Computed values

With r²SCAN, we obtain for the (0001) surface of hexagonal SnZnBa (P63/mmc) (top layer a half-occupied layer of Ba, then ZnSn) an electron work function of 1.2 eV.
With r²SCAN, we obtain for a random alloy of Gd0.333Y2.667GaO6 (Cmc21) a site-averaged size of the atomic-sphere spin moment on gadolinium of 6.84 Bohr magnetons.
Calculations on interstitial Li in Ge(SO3)2 (P21/c) with r2SCAN with HSE06 band edges yield a number of unpaired electrons (q = +1) of 0.00 and a number of unpaired electrons (q = 0) of 1.
With PBE0, we obtain for the Ge–Mg complex (Ge_{Al}–Mg_{Al}) in sapphire (Al2O3) (remark: some electrons of Ge_Al–Mg_Al(-3) may be the host's own) an E_b ((Ge_{Al}–Mg_{Al}) (q = -3) from Ge_{Al} (q = -2) + Mg_{Al} (q = -1), isolated defects minus complex) of -0.64 eV.
With r2SCAN+rVV10, we obtain for the (100) surface of rocksalt ScSb (Fm-3m) (top layer ScSb, then ScSb) an outward displacement of the outermost Sc atoms relative to the slab centre of -0.12 Å and an outward displacement of the outermost Sb atoms relative to the slab centre of 0.12 Å.
Calculations on a randomly mixed alloy of Sc2Ge0.5Si1.5O7 (C2/m) with r²SCAN yield a mixing energy per atom (ΔE_mix) of 3.0 meV/atom, a solid-solution interaction parameter W of 0.089 eV per shared site, a ρ of 3.61 g/cc and a relative volume deviation from Vegard's law of 0.0 %.
Calculations on the (111) surface of orthorhombic AlPdPt2 (Fmmm) (top layer Pt, then PtAl) with r²SCAN yield an outward displacement of the outermost Pt atoms relative to the slab centre of -0.12 Å.
With r²SCAN, we obtain for the Ca–Ge complex (Ca_{Al}–Ge_{Al}) in w-AlN a metastable (0/1-) level relative to the valence band maximum of 4.85 eV and a metastable (1-/2-) level relative to the valence band maximum of 4.19 eV.
Calculations on the (001) surface of orthorhombic Fe5CaO7 (Cmcm) (top layer O, then Fe, from the bulk band edges) with r2SCAN+U yield a CBM depth below vacuum of 3.9 eV.
Calculations on C incorporated on the P sublattice in monoclinic Ca3Si8P14 (P21/c) (Wyckoff site 4e at 0.42, 0.68, 0.72, growth conditions giving the lowest defect formation energy) with r2SCAN with HSE06 band edges yield a defect formation energy ΔH_D,q (q = 0, E_F = E_V) of 2.03 eV and a defect formation energy ΔH_D,q (q = -1, E_F = E_V) of 2.06 eV.
With r²SCAN, we obtain for the (101) surface of tetragonal InMg2SrGe (I4mm) (top layer a half-occupied layer of Sr, then Mg) an average surface energy of 0.84 J m⁻² and a tensile surface stress averaged over both faces and all in-plane directions of 0.3 N/m.
With HSE, we obtain for the Ag–Zn complex (Ag_{Zn}–Zn_{i}) in B4 ZnO (remark: shallow levels aren't counted) an energetically favoured charge state throughout the gap of 1 e.
With r²SCAN, we obtain for a randomly mixed alloy of Nb5Ge0.75Ga2.25 (I4/mcm) a mixing energy per atom (ΔE_mix) of -5.1 meV/atom, a solid-solution interaction parameter W of -0.072 eV per shared site, a ρ of 8.36 g/cc and a relative volume deviation from Vegard's law of 0.0 %.
Calculations on a neutral La vacancy in La2O2(O2) (C2/m) (La-rich) with r²SCAN yield an E_form of 13.1 eV.
Calculations on the (111) surface of cubic NiCo3 (Pm-3m) (top layer NiCo3, then NiCo3) with r²SCAN yield an atom-projected moment m of the Co atoms closest to the surface of 2.03 Bohr magnetons and an atom-projected moment m of the Ni atoms closest to the surface of 0.79 Bohr magnetons.
With r²SCAN, we obtain for the (001) surface of tetragonal ZnNbZr2 (P4/mmm) (top layer a half-occupied layer of Zn, then Zr) an E_surf of 1.6 J m⁻².
Calculations on P incorporated on the Si sublattice in tetragonal MgCu2SiS4 (I-42m) (under the most favorable growth conditions for the defect) with r2SCAN with HSE06 band edges yield a ΔH_f (E_F = E_VBM + E_g/2) of 2.10 eV.
With r²SCAN, we obtain for the Mg–Si complex (Mg_{Zr}–Si_{Zr}) in monoclinic ZrO2 (P21/c) (remark: some electrons of Mg_Zr–Si_Zr(-3) may be the host's own) a (2-/3-) level relative to the valence band maximum of 4.21 eV.
Calculations on Co on Sb's site in orthorhombic Sb2Se3 (Pnma) (site 4c at 0.36 0.25 0.96) with r2SCAN+rVV10 with HSE06 band edges yield a (1+/0) level relative to the valence band maximum of 0.11 eV, a (1+/0) level's depth below the conduction band minimum of 1.29 eV, a (0/1-) level relative to the valence band maximum of 0.46 eV, a (0/1-) level's depth below the conduction band minimum of 0.95 eV, a (1-/2-) level relative to the valence band maximum of 1.35 eV and a (1-/2-) level's depth below the conduction band minimum of 0.06 eV.
With r2SCAN+rVV10, we obtain for the (11-20) surface of hexagonal CaAs (P-62m) (top layer 2 Ca, then Ca and 6 As) an electron work function of 2.1 eV.
Calculations on a H interstitial defect in trigonal MgCa2BaSi2O8 (P-3) with HSE yield a (1+/1-) level relative to the valence band maximum of 4.62 eV and a (1+/1-) level's depth below the conduction band minimum of 2.31 eV.
With r2SCAN with HSE06 band edges, we obtain for C on P's site in CdP2 (Pna21) (site 4a at 0.01 0.73 0.15) a free-to-bound emission linewidth at 300 K (electron capture in charge state 0) of 0.28 eV.
Calculations on interstitial Al in orthorhombic Al4BaS7 (Pmn21) with r2SCAN with HSE06 band edges (remark: further charges may be stable) yield a number of unpaired electrons (q = +3) of 0.00, a number of unpaired electrons (q = +2) of 1 and a number of unpaired electrons (q = +1) of 0.00.
Calculations on the (01-12) surface of 9R-MnBaO3 (top layer a half-occupied layer of O, then Ba) with r2SCAN+U yield an E_surf of 1.1 J m⁻².
Calculations on the (10-10) surface of CaCu5-type LaCu5 (P6/mmm) (ending in LaCu over Cu) with r²SCAN yield an electron work function of 2.8 eV.
Calculations on the (101) surface of ZnAlCrS4 (Imma) (ending in half a plane of Al over Zn, from the bulk band edges) with HSE yield an E_vac − E_VBM of 5.7 eV.
Calculations on the (01-12) surface of AgRuF6 (R-3) (ending in F over 2 F) with r²SCAN yield an E_surf of 0.1 J m⁻².
With r2SCAN+rVV10, we obtain for the (001) surface of triclinic Ge8Se7S (P-1) (top layer 4 Ge, then 4 Se) an energy per unit area to cleave the crystal of 31.6 meV Å⁻² and a direction-averaged surface stress (tensile positive) of 0.0 N/m.
With r²SCAN, we obtain for the (130) surface of orthorhombic AlScGe (Cmcm) (top layer Ge, then Sc) a direction-averaged surface stress (tensile positive) of 1.9 N/m.
With r2SCAN+rVV10 with HSE06 band edges, we obtain for interstitial O in alpha-PbO (P4/nmm) (under the most favorable growth conditions for the defect) (remark: further charges may be stable) a defect formation energy ΔH_D,q (q = 0, E_F = E_V) of 0.87 eV and a defect formation energy ΔH_D,q (q = -2, E_F = E_V) of 3.50 eV.
With r2SCAN+rVV10 with HSE06 band edges, we obtain for interstitial Se in SrCaSe2 (P4/nmm) (in the growth that favours it most) a defect formation energy ΔH_D,q (q = +2, E_F = E_V) of 1.14 eV, a defect formation energy ΔH_D,q (q = +1, E_F = E_V) of 1.01 eV, a defect formation energy ΔH_D,q (q = 0, E_F = E_V) of 1.35 eV and a defect formation energy ΔH_D,q (q = -2, E_F = E_V) of 7.44 eV.
Calculations on a Si monovacancy in chalcopyrite MgSiP2 (under the most favorable growth conditions for the defect) with r2SCAN with HSE06 band edges yield a defect formation energy ΔH_D,q (q = +3, E_F = E_V) of 1.25 eV, a defect formation energy ΔH_D,q (q = +2, E_F = E_V) of 0.87 eV, a defect formation energy ΔH_D,q (q = +1, E_F = E_V) of 1.68 eV, a defect formation energy ΔH_D,q (q = 0, E_F = E_V) of 2.66 eV, a defect formation energy ΔH_D,q (q = -1, E_F = E_V) of 4.84 eV and a defect formation energy ΔH_D,q (q = -2, E_F = E_V) of 6.81 eV.